First-principles data

MgTaCo2 (P4/mmm) by r2SCAN+SOC → D(E) averaged from about 0.2 eV below to about 0.2 eV above EF 0.468 states/eV per atom, largest on-site spin moment 0.997 μ_B, largest orbital moment magnitude on any atom 0.036 μ_B
Mg3Au4Al (P4/mmm) by DFT (r2SCAN) → D(E) averaged from about 0.2 eV below to about 0.2 eV above EF 0.281 states/eV per atom
Sc2ZrIn (P4/mmm) by HISS → D(E) averaged from about 0.2 eV below to about 0.2 eV above EF 0.694 states/eV per atom, Fermi-surface average of vF 4.063 10⁵ m/s
Ta2CB (P-6m2) by DFT (r2SCAN) → D(E) averaged from about 0.2 eV below to about 0.2 eV above EF 0.258 states/eV per atom, Fermi-surface average of vF 6.095 10⁵ m/s, directionally averaged bare plasma frequency 4.482 eV, unscreened plasma energy in the basal plane 3.185 eV, intraband plasma energy for polarisation parallel to the c axis 6.322 eV, direction-averaged ρλ 17.69 10⁻¹⁶ Ω m²
Al8Ga (I4/mmm) by hybrid DFT (HSE06) → D(E) averaged from about 0.2 eV below to about 0.2 eV above EF 0.344 states/eV per atom
VRu (P4/nmm) by DFT (LDA) → D(E) averaged from about 0.2 eV below to about 0.2 eV above EF 0.848 states/eV per atom, Fermi-surface average of vF 3.670 10⁵ m/s
Pt5Sn (P-62m) by DFT (LDA) → D(E) averaged from about 0.2 eV below to about 0.2 eV above EF 0.819 states/eV per atom
MoVB4 (P6/mmm) by DFT-PBEsol → D(E) averaged from about 0.2 eV below to about 0.2 eV above EF 0.405 states/eV per atom, polycrystalline shear modulus in the Voigt-Reuss-Hill approximation 204.9 GPa, VRH Young's modulus 504.3 GPa, elastic modulus C11 653.6 GPa, elastic modulus C12 142.7 GPa, elastic modulus C13 193.4 GPa
ordered MoSi0.5Ge0.5 (Cmmm) by hybrid DFT (HSE06) → D(E) averaged from about 0.2 eV below to about 0.2 eV above EF 0.661 states/eV per atom, Fermi-surface average of vF 6.470 10⁵ m/s
MnGa (P2_13), under an applied pressure of 5 GPa by hybrid DFT (HSE06) → D(E) averaged from about 0.2 eV below to about 0.2 eV above EF 0.619 states/eV per atom, spin polarisation near the Fermi level -47.90 %, largest on-site spin moment 3.855 μ_B
HfNiP (P-6m2), +2.4% biaxial strain in the (0001) plane, other dimensions held by DFT-PBEsol → D(E) averaged from about 0.2 eV below to about 0.2 eV above EF 0.569 states/eV per atom, Fermi-surface average of vF 4.145 10⁵ m/s, strain energy per atom 25.00 meV atom⁻¹, average in-plane stress (tensile positive) 11.22 GPa
ZrNi4Ag (F-43m), +2.4% biaxial strain in the (001) plane, other dimensions held by hybrid DFT (HSE06) → D(E) averaged from about 0.2 eV below to about 0.2 eV above EF 0.412 states/eV per atom